Simulation summary

At the mBJ level, CuCrO2 (copper(I) chromite) (space group No. 12) shows a total magnetic moment per atom of 0.00 μB/atom.

At the rigid-ion Morse (force field) level, Ba2O6TiZr (space group No. 123) (P4mm starting geometry) shows an energy relative to the P4/mmm phase of 0.00 meV atom⁻¹.

According to PBEsol, CaZrCd4Sb4 (space group P2/m) (-0.5% biaxial strain in the (001) plane) has an a-axis lattice constant of 6.964 angstrom, a lattice parameter b of 5.032 angstrom, a lattice parameter c of 7.495 angstrom, a calculated density of 6.755 g cm⁻³, a nearest-neighbor distance averaged over all atoms of 2.918 angstrom and a shortest Cd nearest-neighbour distance of 2.871 angstrom.

At the MACE-MPA-0 (machine-learned potential) level, Al2RuTiW (space group No. 107) (+2% [100] uniaxial strain) shows an E(ε) − E(0) of 3.454 meV atom⁻¹ and a uniaxial stress (tension positive) of 3.681 GPa.

According to PW91, MgFe3Se4 (space group P-4m2) (spins ferromagnetic) has a density of states within about 0.4 eV of the Fermi energy of 0.820 states/eV per atom, a spin polarization P close to the Fermi level of -35.28 % and a max. atomic spin moment ms of 2.971 μB.

At the HSEsol level, GaInO6Sc2 (space group No. 146) (biaxially strained by -2.25% in the (0001) plane) shows a calculated band-gap energy of 5.60 eV.

At the PBEsol level, BInPSb (space group No. 25) shows a density of states within about 0.2 eV of the Fermi energy of 0.469 states/eV per atom and a mean Fermi speed of 6.446 10⁵ m/s.

According to GFN1-xTB (tight binding), Ge7Si2Sn (space group No. 160) (biaxially strained by -1% in the (0001) plane) has a density of states within about 0.2 eV of the Fermi energy of 0.065 states/eV per atom.

According to PET-OMat-S (machine-learned potential), RuV2NbO8 (space group Cm) (+0.75% uniaxial strain along [001]) has an E(ε) − E(0) of 0.432 meV atom⁻¹ and a uniaxial stress (tension positive) of 1.385 GPa.

According to PBE0, In5GaP6 (space group P-4m2) has a calculated band-gap energy of 2.22 eV.

According to PBE, Fe4MnPd2Pt (space group No. 47) has a total magnetic moment per atom of 2.00 μB/atom.

At the PBEsol level, Cl3InMn (space group No. 160) (remark: not the ground state) shows a total magnetic moment per atom of 1.00 μB/atom.